At the RPBE//r2SCAN+rVV10 level, the removal of one surface atom as GeCl4(g) on Si0.5Ge0.5(100)-p(2×2) buckled dimers + 3.3 Cl/nm² (adsorbed on the bare surface) (A = 1.23 nm² per surface cell) (remark: not checked against measurements; an upper bound; one random arrangement of the alloy) shows a removal energy (at the easiest site found, with any ligands taken from the surface) of 5.22 eV.